DFT results

Formula; Space group; System; Method; Remark; Result
monoclinic (P21/c) Hf0.5Zr0.5O2 with La on 6.25% of the cation sites and compensating vacancies on 1.56% of the O sites; -; clamped to the polar phase's (001) plane at +1% biaxial strain, in its own lowest orientation, one quasi-random Hf15Zr15La2O63 cell; PBEsol; not checked against measurements; "average clamped static dielectric constant 20.9; static relative permittivity perpendicular to the film plane, strain held fixed, long axis along the normal and twofold axis lying in the plane 17.4; mean electronic dielectric constant 5.13; lowest principal clamped static permittivity ε^S 17.1; intermediate principal static κ at fixed strain 22.5; highest principal static k value at fixed strain 22.9"
an isolated pair of neutral Ca and Zr atoms; -; lowest electronic state found, relative to the separate atoms; scalar-relativistic PBE0; not checked against measurements; "pair potential V(r) at r = 0.25 Å 8552.1 eV; pair potential V(r) at r = 0.3 Å 5640.7 eV; pair potential V(r) at r = 0.35 Å 3929.0 eV; pair potential V(r) at r = 0.4 Å 2714.0 eV; pair potential V(r) at r = 0.45 Å 1931.5 eV; pair potential V(r) at r = 0.5 Å 1421.5 eV"
perovskite SrTiO₃ with 4 Ti replaced by Zr in a supercell of 8 formula units; -; one quasi-random cell, stress-free, space group Cc, pseudocubic axes a ≤ b ≤ c, single domain at 0 K and fixed strain; r2SCAN+rVV10 with PBEsol's Born charges and ε∞; "this method missed its lab check; seems to include a switch that may be irreversible; the cell is polar, so this may be a frozen ferroelectric's response; omits the quantum motion that keeps real SrTiO3 non-polar"; "large-signal permittivity along a over ±1 MV/cm 134; polarization change ΔP along a under 1 MV/cm applied in the dielectrically stiffer sense 5.27 μC/cm²; energy storage density at 1 MV/cm along the a axis, in the stiffer sense 2.49 J/cm³; field-induced polarization along a at 1 MV/cm (softer sense) 18.25 μC/cm²; volumetric energy density on charging to 1 MV cm⁻¹ in the dielectrically softer sense along a 4.42 J/cm³"
titanium at the coincidence interface joining Cu(111) to bcc Ta(110); -; areal solute density 1/0.78 nm⁻², commensurate 14:10 surface cells, θ = 10.2°, ε(Ta) = 3.1%, -2.7%; r²SCAN; "this method missed its lab check; an idealized interface, with no sites tried inside the Ta; the conductor would break within itself first"; "Rice-Wang embrittlement energy per solute atom, signed negative for embrittlers and positive for cohesion enhancers, solute ending up on the Cu fracture surface 0.22 eV; work of separation with solute minus that without, per area (solute on the Cu side of the fracture) 0.05 J/m^2"
the gas-phase dissociation ZrOI → ZrO + I; -; -; PBE0-D3(BJ)//ωB97X-D3(BJ); "not checked against measurements; a ground state's spin is unsure"; bond cleavage energy at 0 K 3.50 eV
initially clean TiN(100) after adsorption of 5.6 Br atoms per nm²; -; reaction Br(g) → Br(surface), lateral cell area of 0.71 nm²; rev-vdW-DF2//r2SCAN+rVV10; not checked against measurements; average reaction energy from zero to this coverage -3.22 eV
the reaction CH2OH* → CHOH* + H* on Al-terminated Al3Ta(110); -; -; r2SCAN+rVV10//rev-vdW-DF2; not checked against measurements; reaction energy relative to isolated adsorbed species, without coadsorbate interactions 1.14 eV
neutral C atom interacting with a neutral Kr atom in vacuum; -; state: lowest found, energy reference: free atoms; scalar-relativistic MP2; not checked against measurements; "pair potential V(r) at r = 0.4 Å 910.4 eV; pair potential V(r) at r = 0.45 Å 659.0 eV; pair potential V(r) at r = 0.5 Å 489.0 eV; pair potential V(r) at r = 0.6 Å 288.5 eV; pair potential V(r) at r = 0.7 Å 180.6 eV; pair potential V(r) at r = 0.8 Å 114.4 eV"
perovskite superlattice with SrTiO₃ and SrZrO₃ layered parallel to the (111) plane; -; 2 and 2 cation planes in turn, stress-free, space group Pc, pseudocubic axes a ≤ b ≤ c, single domain at 0 K and fixed strain; PBEsol; "the same calculation in r2SCAN+rVV10 missed its lab check; omits the quantum motion that keeps real SrTiO3 non-polar"; "orientationally averaged static dielectric constant 156; static dielectric constant perpendicular to the layers 91.8; static dielectric constant ε0 in the a direction 140; static relative permittivity along the b axis 164; static dielectric tensor component εcc 164"
gas-phase reaction Ga(SMe)3 → Ga(SMe)2 + SMe; -; -; a collision-limit estimate on ωB97M(2)//PBE0-D3(BJ); not checked against measurements; "log₁₀ of the upper-bound high-pressure-limit rate coefficient in s⁻¹ at 200 °C -17.0; log₁₀ of the upper-bound high-pressure-limit rate coefficient in s⁻¹ at 300 °C -10.6; log₁₀ of the upper-bound high-pressure-limit rate coefficient in s⁻¹ at 400 °C -6.1"
perovskite SrTiO₃ with 4 Sr replaced by Ca in a supercell of 8 formula units; -; one quasi-random cell, (111) film at 0% biaxial strain, space group P1, pseudocubic axes a ≤ b ≤ c, single domain at 0 K and fixed strain; LDA; "the same calculation in r2SCAN+rVV10 missed its lab check; the perovskite cell's tilts and polarity may come from its cation order; a very soft mode makes the permittivity uncertain normal to the film; the cell is polar, so this may be a frozen ferroelectric's response; omits the quantum motion that keeps real SrTiO3 non-polar"; "orientationally averaged static dielectric constant 276; total (electronic + ionic) out-of-plane dielectric constant 252; static dielectric constant ε0 in the a direction 126; static relative permittivity along the b axis 650; static dielectric tensor component εcc 46.8"
Al(C₂H₅)I₂ adsorbed on Al-terminated γ-TiAl(110); -; -; r2SCAN+rVV10//rev-vdW-DF2; "the same calculation in rev-vdW-DF2 missed its lab check on binding energies; some starts fell apart, so it may be short-lived; the slab's lower magnetic state isn't used"; "harmonic Gibbs free energy of adsorption at 10 Pa and 200 °C -0.69 eV; harmonic Gibbs free energy of adsorption at 10 Pa and 300 °C -0.40 eV; harmonic Gibbs free energy of adsorption at 10 Pa and 400 °C -0.13 eV"
gaseous GeI4; -; name: germanium tetraiodide; binary-encounter-Bethe (BEB) theory on Hartree-Fock orbitals with an ωB97M-V threshold; not checked against measurements; "total cross section for ionization by electron impact at 10 eV 0.288 Å²; total cross section for ionization by electron impact at 12 eV 2.55 Å²; total cross section for ionization by electron impact at 15 eV 7.21 Å²; total cross section for ionization by electron impact at 20 eV 13.4 Å²; total cross section for ionization by electron impact at 30 eV 20.1 Å²; total cross section for ionization by electron impact at 50 eV 23.6 Å²"
a free-standing (100) film of 6 cation layers cut from monoclinic (P21/c) HfO2; -; with 2 × (O added as a peroxide) on each face per 27 Å² cell; LDA on r2SCAN+rVV10 geometries; not checked against measurements; "surface energy γ (mean of both faces, relative to the crystal and free O2 at 0 K) 1.93 J/m^2; energy with respect to the bulk monoclinic (P21/c) phase and isolated O₂ at 0 K 546.0 meV per cation; peroxide formation energy per added O, referenced to the clean slab and O₂ (negative = exothermic) -0.090 eV; absolute vacuum-level difference between the two surfaces 0.01 eV"
reaction ClO(g) → O(g) + Cl(g); -; -; r2SCAN-D4//ωB97X-D3(BJ); not checked against measurements; bond cleavage energy at 0 K 2.95 eV
hydroxylated (101) face of α-cristobalite SiO₂ with 4.9 OH nm⁻² present as single silanols; -; "band of the Si-O stretch of OH bonded to Si (mixed with the bend of OH bonded to Si; motion of the slab's own bonds; 2 modes per cell) at the reacting site before the step Mo(CO)6 → Mo(CO)5* + CO, lateral cell size 1.6 nm²"; rev-vdW-DF2; such values missed their lab check in r2SCAN+rVV10; mean harmonic wavenumber weighted by IR intensity 880 cm^-1
CH₃C* dissociation to CH₃* and C* over Si-terminated tetragonal WSi₂ (112); -; -; r2SCAN+rVV10//rev-vdW-DF2; the same calculation in rev-vdW-DF2 missed its lab check; energy barrier for the surface reaction from the adsorbed initial state 2.45 eV
Ti₃SiC₂ (titanium silicon carbide); P6₃/mmc; vacancy-mediated migration of tungsten, Si-site substitutional–vacancy pair, vacancy also on the Si site; r²SCAN; -; "q_Bader(W) at the transition state -1.08 e; magnetic moment of W at the transition state 0.0 μB; relaxation volume ΔV_rel at the transition state 2.5 Å3; shortest W-Ti interatomic distance at the saddle point 2.47 Å; shortest W-Si interatomic distance at the saddle point 2.53 Å"
neutral He atom interacting with a neutral Mo atom in vacuum; -; lowest-energy spin-unrestricted solution found; scalar-relativistic PBE0; unlike r2SCAN's; 2M_S at R = 1.4 Å 4
gaseous Ir(EtCp)(cod); -; name: (1,5-cyclooctadiene)(ethylcyclopentadienyl)iridium; B2GP-PLYP-D3(BJ)//ωB97X-D3(BJ); "not checked against measurements; the ion is at best metastable"; "adiabatic electron affinity Eea -0.73 eV; vertical photodetachment energy of the anion 0.31 eV"
metathesis reaction AlCl₃(g) + SiH₃N(CH₃)₂(g) → Al(N(CH₃)₂)Cl₂(g) + SiH₃Cl(g); -; -; collision-limit rate theory on ωB97M-V//ωB97X-D3(BJ); "not checked against measurements; no saddle was found, and the real rate may be far lower; the pair may be trapped as a complex"; "decadic logarithm of an upper limit on the reaction rate constant in cm³ per molecule per second at 100 °C in the high-pressure limit -11.6; decadic logarithm of an upper limit on the reaction rate constant in cm³ per molecule per second at 200 °C in the high-pressure limit -11.2; decadic logarithm of an upper limit on the reaction rate constant in cm³ per molecule per second at 300 °C in the high-pressure limit -11.0; decadic logarithm of an upper limit on the reaction rate constant in cm³ per molecule per second at 400 °C in the high-pressure limit -10.8"
gas-phase oxidative addition RhCp + Si2H6 → Rh(SiH3)2Cp; -; -; ωB97X-D3(BJ); -; "Hirshfeld charge q_Rh in reactant 1 0.23 e; length of the reacting Si–Si bond in the second reactant 2.33 Å; Si-Si Mayer bond order (reacting bond, second reactant) 0.95; Si Hirshfeld charge (reaction site, second reactant) 0.2 e"
otherwise H-covered Si (001)-2×1 surface with +3.0% in-plane lattice strain; -; "reaction Cl* + H* → HCl(g) (recombinative desorption; both atoms leave one Si atom) with both atoms from the first of two neighbouring top atoms that aren't dimerised (SiH-Cl and SiH-H), 2.51 nm² slab cell"; r2SCAN+rVV10; -; "ZPVE correction to the activation barrier -0.11 eV; zero-point vibrational contribution to the energy of reaction to the separated products -0.08 eV"
Sr-Ti co-doped wurtzite GaN with 8.33% Sr and 8.33% Ti on the cation sites; -; σ = 0, single SQS configuration, Ga₄₀Sr₄Ti₄N₄₈; r2SCAN+rVV10; not checked against measurements; "static k value perpendicular to the c-axis at fixed strain 11.10; c-axis static dielectric constant, strain-clamped 13.18"